Formula & Space group & Case & Theory & Vacuum work function [eV] \\
\hline
Ni4LaSi (1 3 0) surface & Cmmm & treated as non-magnetic & DFT-LDA & 4.22 \\
Cu2Mg4La (7 0 1) surface & P42/mnm & - & r2SCAN meta-GGA & 3.30 \\
Ca2Pd2Sb & Fdd2 & (010) surface & r2SCAN meta-GGA & 3.29 \\
Ti3ON (1 0 -1) surface & C2/m & - & r2SCAN meta-GGA & 3.14 \\
β1-AlCu3 (3 3 1) surface & - & - & r2SCAN meta-GGA & 4.61 \\
CuSbS3 (1 0 0) surface & Pnma & - & r2SCAN+rVV10 & 3.38 \\
Ga5ZnTa2 (1 1 2) surface & P-4m2 & - & r2SCAN meta-GGA & 4.27 \\
Ge2Te3 (10-12) surface & P-31m & - & r2SCAN+D4 & 4.80 \\
In2Mg6Sr (0 0 1) surface & P4/mmm & - & r2SCAN meta-GGA & 2.59 \\
In4CuPt (1 0 1) surface & P4/mmm & - & r2SCAN meta-GGA & 4.13 \\
Pd2YSi2 (1 1 6) surface & I4/mmm & - & r2SCAN meta-GGA & 4.04 \\
Ti2Sc2N3 (0 0 1) surface & C2/m & - & r2SCAN meta-GGA & 3.78 \\